Calculated properties

- AlB2-type niobium diboride (P6/mmm), F(B) center, 1 out of 16: r2SCAN density of states within about 0.4 eV of the Fermi level 0.260 states/eV per atom
- Ca2Pd4InSb3 (P-4m2), neutral Sb(Ca) center, 30 atoms per supercell: BEEF-vdW density of states within about 0.4 eV of the Fermi level 0.467 states/eV per atom
- SnPt3Se8 (P-3m1), In substituting for Pt (site 1 of 2), 1 in 9: HISS density of states within about 0.4 eV of the Fermi level 0.093 states/eV per atom
- TiTa2C2 (C2/c), O(C) center, 1 out of 12: BEEF-vdW density of states within about 0.4 eV of the Fermi level 0.496 states/eV per atom
- Cu3Au-type PdCu3, Mo(Pd) center, Mo doping level: 25%: TM density of states within about 0.4 eV of the Fermi level 0.629 states/eV per atom
- L12 VPt3, Nb(V) center, 1 out of 8: HSE06 density of states within about 0.4 eV of the Fermi level 0.427 states/eV per atom, spin polarisation near the Fermi level 30.25 %, net spin moment of the cell 10.4 μB, largest spin moment on one atom 1.917 μB
- Si3CSn2 (Cm), neutral Si vacancy (site 3 of 3), 36-atom cell: r2SCAN density of states within about 0.4 eV of the Fermi level 0.190 states/eV per atom
- Ta6Nb (R-3), neutral Ta(Nb) center, 35 atoms per supercell: HSE06 density of states within about 0.4 eV of the Fermi level 1.100 states/eV per atom
- Co4PdSe8 (I-4m2), Zn substituting for Co, 1 in 8: PBEsol density of states within about 0.4 eV of the Fermi level 0.606 states/eV per atom
- VRu3 (Cmcm): LDA density of states within about 0.4 eV of the Fermi level 1.162 states/eV per atom
- In3NAsSb (Cm): r2SCAN density of states within about 0.4 eV of the Fermi level 0.161 states/eV per atom
- CaRhZn (C2/m): r2SCAN density of states within about 0.4 eV of the Fermi level 0.518 states/eV per atom
- molybdenum diphosphide (Cmc21): HSE06 density of states within about 0.4 eV of the Fermi level 0.123 states/eV per atom
- Ta3Co (Pm-3n), Ni(Co) center, 1 out of 8: MGGAC density of states within about 0.4 eV of the Fermi level 0.710 states/eV per atom
- Y3Ag3Al8 (C2/m), Ge(Al) center (5-fold site), 1 out of 16: optB88-vdW density of states within about 0.4 eV of the Fermi level 0.387 states/eV per atom
- TaW2Mo2Si10 (I4/mmm), Sb(Si) center (next to 1 Mo, 5 Si and 4 W), Sb doping level: 10%: HSE03 density of states within about 0.4 eV of the Fermi level 0.209 states/eV per atom